Formula	Symmetry	System	Functional	Remark	Result
gas-phase DEA pathway of Rh(CO)₄ with Rh(CO)₃⁻ as the ionic fragment and CO as the neutral fragment	-	-	r²SCAN-D4//ωB97X-D3(BJ)	not checked against measurements	thermochemical threshold energy at 0 K -1.33 eV
Si₂N₂O	Cmc2₁	point defect Sb(Si), charge +1, atom: Si with 1 O at 1.62 Å and 3 N at 1.70 to 1.74 Å, 3.1 Å from the defect	HSE06 ΔSCF on r²SCAN geometries	such values missed their lab check; the frozen core may make Si's shifts 10 to 20% too large	core-level Si 2p binding-energy shift (relative to the perfect crystal) 0.80 eV
Al(N(CH3)2)2Cp adsorbed on Al/Sc-terminated Al3Sc(111)	-	-	detailed balance with unit sticking on r²SCAN+rVV10//rev-vdW-DF2	the same calculation in rev-vdW-DF2 missed its lab check on binding energies	log10 of the desorption rate constant in s⁻¹ (200 °C) -2.2; log10 of the desorption rate constant in s⁻¹ (300 °C) 1.7; log10 of the desorption rate constant in s⁻¹ (400 °C) 4.4
gas-phase reaction e + SF₄Br → SF₃Br + F⁺ + 2e	-	-	ωB97M-V//ωB97X-D3(BJ)	not checked against measurements; a species has a lower, rearranged form; the neutral has a lower form	thermochemical threshold energy at 0 K 18.87 eV
O vacancy with added N near the amorphous Al₂O₃/amorphous InGaZnO₄ interface	-	6.4 Å into the amorphous InGaZnO4 from interface 1	r²SCAN	one site in one model; the defect moves or rebonds away from this site; a lower structure may be missing; includes a wider rearrangement of the stack; not checked against measurements	binding energy (positive if bound) relative to a free N atom (charge +2 before and after) 2.61 eV; binding energy (positive if bound) relative to a free N atom (Fermi level at the VBM of amorphous InGaZnO4) 3.84 eV; binding energy (positive if bound) relative to a free N atom (Fermi level at mid-gap of amorphous InGaZnO4) 3.08 eV
amorphous ternary oxide containing indium and zinc in a mole ratio of 1 to 3	-	H atom (neighbours Zn at 1.60 Å (which has 3 O), Zn at 1.82 Å (4 O); nearest O at 2.67 and 2.81 Å) at an O vacancy holding one H (charge +1; as H on metal; the missing O was bonded to 2 In and 2 Zn; nearest metals Zn at 1.8 Å, Zn at 2.3 Å, In at 2.5 Å, In at 2.6 Å and Zn at 2.8 Å)	LAK on r²SCAN geometries	such values missed their lab check, which had only other elements; a learned potential made the glass	quadrupole coupling C_Q of ²H 0.046 MHz; field-gradient asymmetry η 0.78
O/Cu(111) adlayer system with atomic O	-	0.9 nm² cell	optB88-vdW//rev-vdW-DF2	the surface itself rearranges	mean formation energy per adsorbate (5.5 per nm², against O2(g)) -1.73 eV; mean formation energy per adsorbate (6.7 per nm², against O2(g)) -1.71 eV
Ru	Fm-3m	Sn on Ru's site at the intrinsic stacking fault on (111)	r²SCAN (VASP)	-	Bader charge of Sn (on the site nearest the fault plane) 0.6 e; shortest Sn-Ru distance (on the site nearest the fault plane) 2.726 Å; displacement of Sn off its site (on the site nearest the fault plane) 0.07 Å; Bader charge of Sn (far from the fault) 0.6 e; shortest Sn-Ru distance (far from the fault) 2.764 Å; displacement of Sn off its site (far from the fault) 0.00 Å
a free-standing (111) film of 5 cation layers cut from cubic (Fm-3m) ZrO2	-	with 2 H2O taken up on each face per 45 Å² cell	r²SCAN+rVV10	not checked against measurements; the film left that phase as it relaxed, and what it became depends on the search; sensitive to the arrangement of H	change from the bulk in the spacing between cation layers 1 and 2 (counted from the face with the higher vacuum level) 5.8 %; change from the bulk in the spacing between cation layers 2 and 3 (counted from the face with the higher vacuum level) 3.4 %; change from the bulk in the spacing between cation layers 3 and 4 (counted from the face with the higher vacuum level) 2.8 %; change from the bulk in the spacing between cation layers 4 and 5 (counted from the face with the higher vacuum level) 3.5 %
cleavage of the Si–O bond in the Ga silicate model cluster Si(OH)₃-OGa(OH)₂(H₂O) by aqueous OH⁻	-	3 further explicit waters, etchant at 1 mol/L, associative path	LC-ωPBE-D3(BJ)/SMD//B3LYP-D4	this method missed its lab check; includes the metal's uptake of water; the metal may hold too few waters; forms with a further bridge, which can be much lower, were left out	Gibbs energy of the reactant complex relative to the separated reactants (25 °C) -63.1 kJ/mol; Gibbs energy of the first transition state relative to the separated reactants (Si-O forms and 2 H transfers, 25 °C) 36.1 kJ/mol; Gibbs energy of the intermediate relative to the separated reactants (adduct, 25 °C) -15.5 kJ/mol; Gibbs energy of the second transition state relative to the separated reactants (Si-O breaks, 25 °C) -4.0 kJ/mol; Gibbs energy of the product complex relative to the separated reactants (25 °C) -50.3 kJ/mol
3C-SiC	F-43m	vanadium (V, which isn't a vacancy) on Si's site, with the pure elements as reservoirs	rev-vdW-DF2 with HSE06 band edges	not checked against measurements	formation energy with Fermi level in mid gap 1.83 eV; most stable charge with Fermi level in mid gap 1 e
CuAu-I Ga₀.₅Al₀.₅As	-	point defect Pb(Ga), an ordered alloy	DD-RSH-CAM	this method missed its lab check on levels	zero phonon line (hole capture at charge 0) 1.45 eV; relaxation energy (hole capture at charge 0) 0.19 eV; mean phonon energy (hole capture at charge 0) 29 meV; lower bound on the Huang Rhys factor (hole capture at charge 0) 6.6; classical barrier to nonradiative capture (hole capture at charge 0) 2.09 eV; emission peak if radiative (hole capture at charge 0) 1.26 eV
Ni_Mo point defect in suspended monolayer 2H-MoS₂	-	-	r²SCAN+rVV10	such values missed their lab check	transition level above valence band (+1/0) 0.18 eV; transition level below conduction band (+1/0) 1.59 eV; transition level relative to the vacuum level (+1/0) -5.98 eV; transition level above valence band (0/-1) 1.27 eV; transition level below conduction band (0/-1) 0.50 eV; transition level relative to the vacuum level (0/-1) -4.89 eV
gas-phase dissociative ionization e⁻ + AlMe(SH) → Al(SH)⁺ + CH3 + 2 e⁻	-	-	ωB97M-V//ωB97X-D3(BJ)	not checked against measurements	thermochemical threshold energy at 0 K 10.15 eV
Mo native oxide, modeled as a-MoO₃ with 4.1 OH/nm²	-	reaction [C2H3O2]* + Hf(NMe2)4 → NMe2* + [C2H3O2]Hf(NMe2)3* (Hf(NMe2)4 = tetrakis(dimethylamido)hafnium) at a full inhibitor layer of acetic acid (bound by AcOH + OH* → C2H3O2* + H2O; 4.1 per nm²), less one molecule per cell,, 1.46 nm² cell	r²SCAN+rVV10	not checked against measurements; a structure isn't fully relaxed; one patch of a glass that a learned potential made; the reference layer relaxed to a lower form	reaction energy (from the separated reactants to the adsorbed products) -1.87 eV
InGaZnO4	P2/m	vacancy of Ga, with its cations ordered, in its lowest form at each charge	r²SCAN	a doubtful state; the supercell may bias an open shell's anisotropy; not checked against measurements	slope of the formation energy with tensile biaxial strain in the (001) plane (charge 0) -137 meV/%; slope of the formation energy with tensile strain under uniaxial stress along [100] (charge 0) -48 meV/%